DFT results

The complex formed by a Sn dopant on a Ga site and a Zn dopant on a Ga site in beta-Ga$_{2}$O$_{3}$ (C2/m) was studied in r2SCAN, where its (2+/1+) thermodynamic transition level above the valence band edge equals -0.30 eV and its (1+/0) thermodynamic transition level above the valence band edge equals 0.01 eV.